DFT results

| formula | symmetry | method | result |
|---|---|---|---|
| FrCuNiF6 | Imma, no. 74 | r2SCAN+U | magnetic moment 0.00 μB per atom |
| Hf2ZrTiN4 | P2/m, no. 10 | r²SCAN | heat of formation -1.89 eV per atom |
| Pt6Cu5Sn | Immm, no. 71 | r²SCAN | ρλ product along the least favorable axis 12.8 ×10⁻¹⁶ Ω m² |
| VMn5Si2 | R-3m, no. 166 | r²SCAN | L* value 78; a* 0.00; color parameter b* -5; CIELAB chroma C* 5 |